PBEsol+DMFT gives a (110) slab of TiMnPtAl (F$\bar{4}$3m, no. 216) (4.2-Å-thick slab) a maximum dynamically screened moment of a d shell in the paramagnetic state of 3.011 Bohr magnetons and a max. instantaneous d moment of 3.295 Bohr magnetons.

PBEsol+DMFT predicts that Rh-site Mn (site 1 of 2) in Rh$_3$Co$_{13}$ (P$\bar{6}$m2, no. 187) (substituted fraction x = 1/9) has a maximum dynamically screened moment of a d shell in the paramagnetic state of 3.306 Bohr magnetons and a max. instantaneous d moment of 3.539 Bohr magnetons.